Computed values

Q: What does DFT-r2SCAN give for orthorhombic Mg2Ru2SiB (space group F222)?
A: The E_form is -0.32 eV/atom.

Task: estimate the DFT-r2SCAN result for rhombohedral MoB3 (space group R-3m).
Answer: E_form -0.33 eV/atom

Q: What does DFT-r2SCAN give for Sr3Mg3CuHg2 (space group P-62m)?
A: The E_form is -0.29 eV/atom.

Task: estimate the DFT-r2SCAN result for rhombohedral RaMg(CO3)2 (space group R-3m).
Answer: E_form -2.31 eV/atom

Task: estimate the DFT-r2SCAN result for tetragonal K2Be(CN2)2 (space group I-42d).
Answer: E_form -0.60 eV/atom

Q: What does DFT-r2SCAN give for orthorhombic NdTiNbO6 (space group P212121)?
A: The E_form is -3.37 eV/atom.

Task: estimate the r²SCAN+rVV10 result for Rb2Au3SiAs (space group R3m).
Answer: E_form -0.35 eV/atom

Q: What does r²SCAN+rVV10 give for monoclinic LaHgI3Br2 (space group Pm)?
A: The E_form is -1.32 eV/atom.

Task: estimate the DFT-r2SCAN result for C15 ZrZn2.
Answer: E_form -0.37 eV/atom
In the lab, it shows a formation enthalpy of -148 kJ/mol (298 K).

Task: estimate the r²SCAN+rVV10 result for monoclinic KNaAgBi (space group P21/c).
Answer: E_form -0.30 eV/atom

Task: estimate the DFT-r2SCAN result for tetragonal LiSrNi4P4 (space group P4/mmm).
Answer: E_form -0.75 eV/atom

Q: What does DFT-r2SCAN give for CaGa2N2 (space group P63/mmc)?
A: The E_form is -0.77 eV/atom.

Task: estimate the r²SCAN+rVV10 result for tetragonal AgAuI2 (space group I-42d).
Answer: E_form -0.04 eV/atom

Q: What does DFT-PBEsol give for orthorhombic Na2ZnBr4 (space group Pmn21)?
A: The E_form is -1.23 eV/atom.

Q: What does DFT-r2SCAN give for Au3Hg2Bi (space group R3m)?
A: The E_form is 0.07 eV/atom.

Q: What does r²SCAN+rVV10 give for trigonal Na3O (space group P-3m1)?
A: The E_form is -0.87 eV/atom.

Task: estimate the DFT-r2SCAN result for ThMn2SiC (space group Cmcm).
Answer: E_form -0.52 eV/atom

Q: What does DFT (LDA) give for hexagonal NaCa2N (space group P63/mmc)?
A: The E_form is -0.75 eV/atom.

Q: What does r²SCAN+rVV10 give for rhombohedral Pd3AuTl2Se (space group R-3m)?
A: The E_form is -0.21 eV/atom.

Task: estimate the DFT-r2SCAN result for rhombohedral Re7Tc2 (space group R-3m).
Answer: E_form 0.04 eV/atom

Task: estimate the r²SCAN+rVV10 result for RbB2F7 (space group C2).
Answer: E_form -3.17 eV/atom

Task: estimate the DFT-r2SCAN result for rhombohedral LiSn3 (space group R-3m).
Answer: E_form -0.12 eV/atom

Q: What does DFT-r2SCAN give for tetragonal ordered Ba0.5Sr0.5TiN2 (space group P4mm)?
A: The E_form is -1.55 eV/atom.

Task: estimate the r²SCAN+D3 result for hexagonal SbBr3 (space group P63).
Answer: E_form -0.65 eV/atom
As measured, SbBr3 (phase not stated) has a formation enthalpy of -260 kJ/mol (298 K).

Q: What does r²SCAN+rVV10 give for VO(OH)2 (space group Ima2)?
A: The E_form is -1.87 eV/atom.

Task: estimate the DFT-r2SCAN result for cubic NbTcRhGa (space group F-43m).
Answer: E_form -0.55 eV/atom

Q: What does DFT-r2SCAN give for Heusler ScPt2In?
A: The E_form is -1.01 eV/atom.

Task: estimate the DFT-PBEsol result for BaSb2Te (space group P4/mmm).
Answer: E_form -0.59 eV/atom

Q: What does DFT-r2SCAN give for trigonal ZrNbO3(PO4) (space group P-3)?
A: The E_form is -2.95 eV/atom.

Task: estimate the r²SCAN+rVV10 result for Ti3Te4 (space group P63/m).
Answer: E_form -0.86 eV/atom

Q: What does r²SCAN+rVV10 give for orthorhombic BiSbTeS2 (space group Pnma)?
A: The E_form is -0.29 eV/atom.

Task: estimate the r²SCAN+rVV10 result for trigonal CsTlSe (space group P3m1).
Answer: E_form -0.87 eV/atom